First-principles data

crystal; space group; case; method; height of F above the film's highest atom [Å]; shortest distance from adsorbed F to Si [Å]
MoSi2; I4/mmm, no. 139; freestanding 2.94-nm-thick (110)-oriented thin film, 13-atomic-layer slab, ordered F adsorption on the top side at a coverage of 5.6 × 10¹⁴ atoms/cm²; r2SCAN; 1.66; 1.66